When the gas-phase dissociative electron attachment e⁻ + AlMe2(NH2) → AlMe2 + NH2⁻ is calculated with B2GP-PLYP-D3(BJ)//ωB97X-D3(BJ) (remark: not checked against measurements), the thermochemical threshold E$_{th}$(0 K) is 4.01 eV.

When the reaction [C2H3O2]* + HfCl4 → Cl* + [C2H3O2]HfCl3* at a full inhibitor layer of acetic acid (bound by AcOH + OH* → C2H3O2* + H2O; 3.8 per nm²) on non-crystalline RuO$_{2}$ skin on Ru(0001) carrying 3.8 OH groups per nm² (native oxide of ruthenium, modelled) (surface cell area 1.57 nm², p = 10 Pa) is calculated with transition-state theory on rev-vdW-DF2//r²SCAN+rVV10 (remark: not checked against measurements; from a constrained structure, not a true saddle; its electronic state is in doubt; one patch of a glass that a learned potential made; other bonds change too; the product can fall back, so it assumes a further step that takes 1 s; with estimated vibrations), the log10(net TOF / s⁻¹) at 150 °C, without competing reactions is -20.6, the log10(net TOF / s⁻¹) at 250 °C, without competing reactions is -17.0 and the log10(net TOF / s⁻¹) at 350 °C, without competing reactions is -16.4.

We ran r²SCAN+rVV10 on HfCp(NMe2)3 adsorbed on hydroxylated monoclinic ZrO2(-111), with 4.5 bridging OH per nm² (coverage 0.75 per nm², reacted: HfC11H24N3 (with H from the surface, on O)) (remark: not checked against measurements; other products may be lower) and found that its adsorption energy of the reacted state relative to the gas-phase molecule (negative if exothermic) is -1.97 eV.

We ran r²SCAN + T-matrix and Boltzmann transport on a P dopant on an Al site (PAl) in w-AlN (charge state -2, off-center P, free-carrier scattering neglected, defect concentration 1×10²⁰ cm⁻³, directionally averaged) (remark: this method missed its lab check on dopants that give free carriers; the defect's scattering is probably a little low) and found that its κ$_{lat}$ at 300 K with the defect modeled as a pure force-constant perturbation is 98.1 W/(m·K).

When the 90° Shockley partial dislocation in cubic ZnSe (F-43m) (Burgers vector 1/6⟨112⟩, line along ⟨110⟩, glide plane (111), core structure: glide set, unreconstructed, dipole array with cores 19 Å apart) is calculated with dielectric-dependent r²SCAN hybrid on r²SCAN geometries (remark: the same calculation in r2SCAN missed its lab check; the structures' cores lie at unlike spacings), the mean dislocation core energy difference from the lowest r2SCAN structure, averaged over Se and Zn cores is 0.005 eV/Å.

We ran r²SCAN+rVV10 on the band of the symmetric C-H stretch of CH3 bonded to Si (3 modes per cell) at the reacting site after the step SiMe3Cl → SiMe3* + Cl* on p(2×2) buckled-dimer reconstruction of clean Si(100) (lateral cell size 1.2 nm²) (remark: the product may have lower forms) and found that its ⟨d⟩ of the stretching bonds is 1.094 angstrom and its k$_{∥}$ (Cartesian, interatomic, along the bond) is 29.9 eV/Å².

We ran HSE06 on r²SCAN geometries on an O atom (bonded to 2 In and 1 Zn; to 2 In, 1 Ga and 1 Zn without the defect; 2.94 Å from the defect) at an O vacancy (charge 0; the missing O was bonded to 1 In and 1 Ga; nearest metals In at 1.6 Å, Ga at 1.6 Å, In at 3.2 Å, Zn at 3.6 Å and Ga at 3.8 Å) in low-density amorphous structure of InGaZnO$_{4}$ at 4.75 grams per cubic centimetre (remark: such values missed their lab check; a learned potential made the glass) and found that its C_Q(¹⁷O) is 4.22 MHz.

When an O atom (bonded to 1 In and 2 Zn; 3.31 Å from the defect) at an O vacancy holding one H (charge -1; as H on metal; the missing O was bonded to 2 In and 2 Zn; nearest metals Zn at 1.8 Å, Zn at 1.9 Å, In at 2.1 Å, In at 2.5 Å and Zn at 3.6 Å) in amorphous In-Ga-Zn oxide (In:Ga:Zn = 4:2:3) is calculated with HSE06 on r²SCAN geometries (remark: such values missed their lab check; a learned potential made the glass; it may ionize in a larger cell; metals trap two of the electrons, and in HSE06 such forms are almost never as stable as charge +1), the C_Q(¹⁷O) is 5.65 MHz.

When the gas-phase dissociation SnMe(CF3) → Sn(CF3) + CH3 is calculated with r²SCAN-D4//ωB97X-D3(BJ) (remark: not checked against measurements), the energy required to break the bond at T = 0 K is 2.23 eV.

When the etch step *TiCl + *Cl → TiCl2(g) (the Ti is an adatom, and takes Cl from the terrace) on Ti(0001) whose terrace holds 0.8 Cl atoms per nm² (lateral cell area of 1.19 nm²) is calculated with transition-state theory on r²SCAN+rVV10 (remark: not checked against measurements; r2SCAN+rVV10's magnetism here may be an artefact; the products lie above the transition state; the saddle may be that of another motion), the log10 of the rate constant for crossing the barrier (in s⁻¹) at 25 °C is 8.9, the log10 of the rate constant for crossing the barrier (in s⁻¹) at 250 °C is 10.5 and the log10 of the rate constant for crossing the barrier (in s⁻¹) at 600 °C is 11.4.

We ran CCSD(T)//ωB97X-D3(BJ) on the gas-phase dissociative ionization e⁻ + AlFI2 → AlFI + I⁺ + 2 e⁻ (remark: not checked against measurements) and found that its thermochemical threshold E$_{th}$(0 K) is 13.64 eV.

We ran binary-encounter-Bethe (BEB) theory on Hartree-Fock orbitals with an ωB97M-V threshold on gaseous Ge(OMe)2 (name: dimethoxogermanium) (remark: not checked against measurements) and found that its electron-impact total ionization cross section (TICS) at 10 eV is 0.0413 Å², its electron-impact total ionization cross section (TICS) at 12 eV is 0.370 Å², its electron-impact total ionization cross section (TICS) at 15 eV is 1.41 Å², its electron-impact total ionization cross section (TICS) at 20 eV is 3.67 Å², its electron-impact total ionization cross section (TICS) at 30 eV is 7.39 Å² and its electron-impact total ionization cross section (TICS) at 50 eV is 10.7 Å².

When P63mc ZnO containing 2.6×10²¹ cm⁻³ of Hf_Zn substitutional defects (6.25% of Zn sites) (neutral dopants in a periodic supercell, undoped r2SCAN lattice parameters, without SOC) is calculated with TASK on r²SCAN geometries (remark: not checked against measurements), the rigid-band Fermi level above the CBM of the pristine host at the same electron density is 2.375 eV and the density of states at E$_{F}$ with the host bands unperturbed and E$_{F}$ shifted to give the same electron concentration is 4.8e+21 per eV per cm³.

We ran PW6B95-D3(BJ)//ωB97X-D3(BJ) on the gas-phase oxidative addition Cu(hfac) + H2 → CuH2(hfac) (hfac: hexafluoroacetylacetonate) (remark: the same calculation in ωB97M-V missed its lab check on transition metals' reaction enthalpies; a species has a lower, rearranged form; a species is a high-lying triplet, not what would really form) and found that its enthalpy change of the reaction at 298 K is 269.6 kJ mol⁻¹.

We ran r²SCAN+rVV10 on an unsupported 6-cation-layer (001) slab cleaved from ferroelectric o-HfO$_{2}$ (Pca21) (polar axis c, with 2 × (O added as a peroxide) on each face per 26 Å² cell, faces named by its polarization as cut) (remark: not checked against measurements; the film left that phase as it relaxed, and what it became depends on the search) and found that its average bond length of 3-fold coordinated O at the negative polar surface is 2.04 angstrom, its average Bader charge of O bonded to 3 cations at the negative polar face is -1.27 e, its average bond length of 4-fold coordinated O at the negative polar surface is 2.23 angstrom, its average Bader charge of O bonded to 4 cations at the negative polar face is -1.36 e, its mean bond length of peroxide O bound to 1 cation (at the polarization's negative face) is 2.01 Å and its mean Bader charge of peroxide O bound to 1 cation (at the polarization's negative face) is -0.52 e.

When the gas-phase DEA channel Ru(CO)$_{2}$(PH$_{3}$) + e⁻ → Ru(CO)$_{2}$⁻ + PH$_{3}$ is calculated with r²SCAN-D4//ωB97X-D3(BJ) (remark: not checked against measurements), the thermochemical threshold E$_{th}$(0 K) is -0.06 eV.

We ran r²SCAN on an O atom (of a hydroxyl; neighbours Ga at 2.08 Å (which has 6 O), Ga at 2.09 Å (6 O), In at 2.26 Å (4 O); H at 0.969 Å; 0.97 Å from the defect) at interstitial H (charge -1; as a hydroxyl; nearest metals Ga at 2.3 Å, Ga at 2.5 Å, In at 2.7 Å, Ga at 2.9 Å and In at 3.1 Å) in In-Ga-O in the amorphous phase (In:Ga at. ratio 1:2) (remark: such values missed their lab check; a learned potential made the glass; metals trap two of the electrons, and in HSE06 such forms are almost never as stable as charge +1) and found that its C_Q(¹⁷O) is -6.33 MHz and its asymmetry parameter η of the electric field gradient tensor is 0.24.

When vacancy-assisted diffusion of substitutional Ag on Ru sites in hcp Ru (P6$_{3}$/mmc) (path: the lowest for long-range travel) is calculated with r²SCAN (remark: a rival form or path lies close; the same calculation in PBEsol missed its lab check), the migration volume (positive if pressure raises the barrier) is 2.7 Å^3, the slope of migration energy vs. tensile biaxial strain in the (001) plane is -104 meV/%, the lower limit over orientations of the slope of hopping barrier versus tensile strain, uniaxial loading along [100] is -72 meV/% and the largest (most positive) strain coefficient of the migration energy among orientations, under uniaxial tension along [100] is 8 meV/%.

When gaseous NiPr2 (name: diisopropylaminyl radical) is calculated with binary-encounter-Bethe (BEB) theory on Hartree-Fock orbitals with an ωB97M-V threshold (remark: not checked against measurements), the electron-impact total ionization cross section (TICS) at 70 eV is 17.5 Å², the electron-impact total ionization cross section (TICS) at 100 eV is 17.2 Å², the electron-impact total ionization cross section (TICS) at 200 eV is 13.7 Å², the electron-impact total ionization cross section (TICS) at 500 eV is 8.07 Å² and the electron-impact total ionization cross section (TICS) at 1000 eV is 4.90 Å².

We ran r²SCAN on r²SCAN+rVV10 geometries on 2H-phase MoTe$_{2}$ (P63/mmc) with 2.08% As-for-Te substitution (dopant concentration 5.4×10²⁰ cm⁻³) (non-SOC calculation, bulk layered phase, ordered array of charge-neutral dopants, undoped lattice constants from r2SCAN+rVV10) (remark: the same calculation in HSE06 missed its lab check) and found that its calculated shift in band-gap energy when the undoped host is given as many holes, balanced by a uniform negative background charge is 0.005 eV.

We ran r²SCAN+rVV10//rev-vdW-DF2 on HCl adsorbed on Ru/Si-terminated CsCl-type RuSi(110) (remark: the same calculation in rev-vdW-DF2 missed its lab check) and found that its adsorbate binding energy (negative = attractive) is -0.33 eV.

We ran harmonic transition-state theory on RPBE//rev-vdW-DF2 on MoO(NH$_{3}$)(ad) → MoO(NH$_{2}$)(ad) + H(ad) on β-Mo$_{2}$N(001) (Mo/N-terminated) and found that its log₁₀ of the forward rate constant k$_{f}$ (s⁻¹) at 200 °C is 7.1, its log₁₀ of the forward rate constant k$_{f}$ (s⁻¹) at 300 °C is 8.0, its log₁₀ of the forward rate constant k$_{f}$ (s⁻¹) at 400 °C is 8.7 and its base-10 logarithm of the per-site reverse rate constant in s⁻¹ at 300 °C and unit coverages is -1.3.

We ran PBEsol (partly with r²SCAN force constants) + T-matrix and Boltzmann transport on Sn on Al's site in zinc-blende AlAs (F-43m) (charge +1, no free-carrier scattering, 1e20 defects/cm³) (remark: the same calculation in r2SCAN missed its lab check on dopants that give free carriers) and found that its avg. phonon-defect scattering rate (ΔM only, f = 0.5 THz) is 0.032 ns⁻¹, its avg. phonon-defect scattering rate (ΔM only, f = 1 THz) is 0.75 ns⁻¹, its avg. phonon-defect scattering rate (ΔM only, f = 1.5 THz) is 9.2 ns⁻¹, its avg. phonon-defect scattering rate (ΔM only, f = 2 THz) is 79 ns⁻¹, its avg. phonon-defect scattering rate (ΔM only, f = 3 THz) is 27 ns⁻¹ and its avg. phonon-defect scattering rate (ΔM only, f = 4 THz) is 24 ns⁻¹.

When the gas-phase dissociative ionization e⁻ + FeCpCl → FeCl⁺ + Cp + 2 e⁻ is calculated with ωB97M-V//ωB97X-D3(BJ) (remark: not checked against measurements), the thermochemical threshold E$_{th}$(0 K) is 11.73 eV.

When wurtzite AlN alloyed with Gd at 33.3% of the cation sites ((0001) film, +3% biaxial strain, one Al$_{32}$Gd$_{16}$N$_{48}$ SQS) is calculated with HSE06 on r²SCAN+rVV10 geometries (remark: this method missed its lab check; 4f levels left out), the calculated E$_{gap}$ (counting any defect levels) is 3.44 eV.

We ran rev-vdW-DF2 on the surface step SiH$_{4}$* + Cl* ⟶ SiH$_{3}$* + HCl* on tetragonal MoSi$_{2}$(112) terminated by Si and found that its silicon-hydrogen distance in the activated complex (bond being broken) is 1.80 angstrom, its H-Cl separation at the saddle point for the nascent bond is 1.70 angstrom, its magnitude of the imaginary frequency at the transition state in the rigid-slab approximation is 800 1/cm, its net Bader charge of the adsorbate at the transition state is -0.38 e and its zero-point energy contribution to the forward activation barrier is -0.09 eV.

When an In atom (with a share of the trapped electrons; neighbours O at 2.14, 2.16, 2.30, 2.31 and 2.38 Å; nearest metal In at 3.02 Å; 3.11 Å from the defect) at interstitial H (charge -1; as a hydroxyl; nearest metals Ga at 2.4 Å, Ga at 2.4 Å, Ga at 2.6 Å, In at 2.9 Å and In at 3.1 Å) in amorphous In-Ga oxide (In:Ga = 1:1) is calculated with HSE06 ΔSCF on r²SCAN geometries (remark: not checked against measurements; a learned potential made the glass; it may ionize in a larger cell; metals trap two of the electrons, and in HSE06 such forms are almost never as stable as charge +1; includes a lasting rearrangement of the glass; without the cell's charged background, about 0.2 eV higher per unit of positive charge), the XPS chemical shift ΔE$_{b}$ of the In 3d level relative to its mean in the defect-free film is -0.14 eV.

We ran transition-state theory on r²SCAN+rVV10 on (cyclopentadienyl)tris(dimethylamido)hafnium adsorbed on a full inhibitor layer of butanoic acid (bound by nPrCOOH → C4H7O* + O* + ½ H2; 4.0 per nm²), less one molecule per cell, on clean W(110) (lateral cell area: 1.48 nm²) (remark: not checked against measurements; with estimated vibrations) and found that its Arrhenius E$_{a}$ for molecular desorption at 250 °C is 1.86 eV, its log10 of the frequency factor for molecular desorption in s⁻¹ at 250 °C is 24.0, its base-10 logarithm of the rate constant for desorption of the intact molecule in s⁻¹ at 150 °C is 1.8, its base-10 logarithm of the rate constant for desorption of the intact molecule in s⁻¹ at 250 °C is 6.1 and its base-10 logarithm of the rate constant for desorption of the intact molecule in s⁻¹ at 350 °C is 8.9.

We ran DFT-LDA on wurtzite GaN alloyed with Sr and Sn at 12.5% and 12.5% of the cation sites, respectively (zero external stress, random alloy modelled by one Ga$_{36}$Sr$_{6}$Sn$_{6}$N$_{48}$ SQS) (remark: not checked against measurements; the gap is narrow, which makes responses unsure) and found that its static dielectric tensor component ε$_{11}$ = ε$_{22}$ at constant strain (3 ∥ c) is 11.92 and its static dielectric constant along c at fixed strain is 12.94.

When interstitial K in zinc-blende InP (F-43m) (in the growth that favours it most, with chemical potentials relative to the elements of -0.86 eV for K) is calculated with r²SCAN+rVV10 with HSE06 band edges + a hydrogenic model with r²SCAN's band mass (remark: a lower state may be missing; not checked against measurements), the defect formation energy at the valence band maximum (q = 0) is 2.93 eV.

We ran r²SCAN-D4//ωB97X-D3(BJ) on the gas-phase dissociative ionization e⁻ + RhH(chd) → Rh(chd)⁺ + H + 2 e⁻ (chd: 1,3-cyclohexadiene) (remark: not checked against measurements) and found that its thermochemical threshold E$_{th}$(0 K) is 8.83 eV.

We ran HSEsol on an Al dopant on a Sn site (AlSn) in rutile SnO$_{2}$ (P4$_{2}$/mnm) (most stable configuration of each charge state) (remark: not checked against measurements) and found that its minimum principal component of the elastic dipole tensor, charge state -1, Fermi level at the valence band maximum (positive for expansion) is -14.1 eV, its middle eigenvalue of the elastic dipole tensor, charge state -1, E$_{F}$ at the valence band maximum (positive for lattice expansion) is -9.9 eV and its largest principal value of the elastic dipole tensor in charge state -1 with the Fermi level at the VBM (positive for lattice expansion) is -8.1 eV.